Calculated properties

MnSb4S7 (C2/m, #12)
functional: r2SCAN+rVV10
effective hole mass 8° away from the [10−1] direction: 0.70 m_e
hole effective mass along b: 1.5 m_e
effective hole mass 11° away from the [101] direction: 1.6 m_e

Na2TlNbS4 (Fmm2)
functional: r2SCAN+rVV10
hole effective mass along the a axis: 0.46 m_e
c-axis hole effective mass: 0.81 m_e
hole effective mass along b: 2.7 m_e

stillwellite-type PrSiBO5 (P31, #144)
functional: DFT (r2SCAN)
c-axis hole effective mass: 0.87 m_e

WTiCoO6 (P-31c, #163)
functional: r2SCAN+U
m_h (∥ ab): 2.0 m_e
c-axis hole effective mass: 18 m_e

ScBiAg2Se4 (P2/m, #10)
functional: DFT (r2SCAN)
hole band mass in a direction inclined at 16° to [001]: 0.10 m_e
valence-band hole effective mass at an angle of 16° to the reciprocal axis a*: 0.51 m_e
hole effective mass along b: 0.60 m_e

BaBAsO5 (P3121)
functional: DFT (r2SCAN)
m_h (∥ ab): 37 m_e
c-axis hole effective mass: 0.69 m_e

AmAl2S4 (Cccm, #66)
functional: DFT (r2SCAN)
hole effective mass along b: 20 m_e
c-axis hole effective mass: 27 m_e
hole effective mass along the a axis: 31 m_e

PuLiS2 (R-3m, #166)
functional: DFT (r2SCAN)
m_h (∥ ab): 0.48 m_e
c-axis hole effective mass: 4.1 m_e

Tl3KRb2Cl6 (C2/m, #12)
functional: r2SCAN+rVV10
hole band mass in a direction inclined at 6° to [001]: 4.8 m_e
hole effective mass along b: 5.0 m_e
valence-band hole effective mass at an angle of 6° to the reciprocal axis a*: 16 m_e

V3Cr2Li5O10 (P-1, #2)
functional: r2SCAN+U
effective hole mass 12° away from the [1−10] direction: 5.8 m_e
effective hole mass 25° away from the [11−1] direction: 20 m_e
hole band mass in a direction inclined at 14° to [001]: 40 m_e

LaYF6 (P42/m)
functional: DFT (r2SCAN)
m_h (∥ ab): 12 m_e
c-axis hole effective mass: 2.3 m_e

BiEr2K3Te6 (C2/m, #12)
functional: r2SCAN+rVV10
hole effective mass along the a axis: 1.3 m_e
hole effective mass along b: 1.4 m_e
m_h* (⊥ ab plane): 4.4 m_e

AcZnLiF6 (P312, #149)
functional: DFT (r2SCAN)
m_h (∥ ab): 14 m_e
c-axis hole effective mass: 6.7 m_e

C11H11Cl4N3OPd (P-1, #2)
functional: r2SCAN+rVV10
hole effective mass m_h* at 3° from [010]: 8.1 m_e

Ga3O3N (Pm, #6)
functional: DFT (r2SCAN)
hole effective mass along b: 2.2 m_e
hole band mass in a direction inclined at 4° to [001]: 13 m_e

TiRb2I4F2 (C2/m, #12)
functional: r2SCAN+rVV10
hole effective mass along b: 0.58 m_e
effective hole mass 22° away from the [101] direction: 1.2 m_e

V2Pd2O7 (C2/c, #15)
functional: DFT (r2SCAN)
hole effective mass along b: 2.5 m_e
hole band mass in a direction inclined at 8° to [001]: 2.8 m_e
valence-band hole effective mass at an angle of 8° to the reciprocal axis a*: 16 m_e

zirconium(IV) sulfide (R-3m, #166)
functional: r2SCAN+rVV10
m_h (∥ ab): 2.0 m_e
c-axis hole effective mass: 0.43 m_e

Y3HoCs4Se8 (R-3m, #166)
functional: r2SCAN+rVV10
m_h (∥ ab): 0.53 m_e
c-axis hole effective mass: 3.9 m_e

BaMn(BO3)2 (R-3)
functional: r2SCAN+U
m_h (∥ ab): 4.8 m_e
c-axis hole effective mass: 4.3 m_e

C7H5CuN3O2 (Pnma, #62)
functional: r2SCAN+rVV10
hole effective mass along b: 5.1 m_e
c-axis hole effective mass: 19 m_e
hole effective mass along the a axis: 25 m_e

C16H13NO3S2 (P21, #4)
functional: r2SCAN+rVV10
hole effective mass along b: 1.8 m_e

SnSr7P6 (Ibam, #72)
functional: r2SCAN+rVV10
c-axis hole effective mass: 1.8 m_e
hole effective mass along the a axis: 1.9 m_e
hole effective mass along b: 6.3 m_e

RbCaPS4 (P21/m)
functional: r2SCAN+rVV10
hole effective mass along b: 0.61 m_e
hole effective mass along the a axis: 6.7 m_e
m_h* (⊥ ab plane): 10 m_e

Ga4GeSe7 (Pc, #7)
functional: r2SCAN+rVV10
hole effective mass along b: 1.3 m_e
m* of holes at 15° from the a-axis: 3.2 m_e
hole mass 15° off the ab-plane normal: 5.0 m_e

Na2Cr2SnS6 (C2/m)
functional: DFT (r2SCAN)
hole effective mass along b: 1.8 m_e
hole effective mass along the a axis: 2.0 m_e
m_h* (⊥ ab plane): 20 m_e

ThRb3F7 (Cm, #8)
functional: DFT (r2SCAN)
hole effective mass along b: 36 m_e

RuNiNaF6 (C2/m, #12)
functional: r2SCAN+U
hole effective mass along b: 1.8 m_e

NbRhS4 (Pmn21)
functional: r2SCAN+rVV10
hole effective mass along the a axis: 1.1 m_e
hole effective mass along b: 3.6 m_e
c-axis hole effective mass: 7.0 m_e

Cs5SbS4F2 (Amm2, #38)
functional: r2SCAN+rVV10
hole effective mass along b: 23 m_e
c-axis hole effective mass: 42 m_e

RaN2H14B2 (Pnc2, #30)
functional: r2SCAN+rVV10
hole effective mass along the a axis: 1.4 m_e
hole effective mass along b: 1.5 m_e

N3H12O7P (R3c, #161)
functional: r2SCAN+rVV10
m_h (∥ ab): 9.6 m_e
c-axis hole effective mass: 5.9 m_e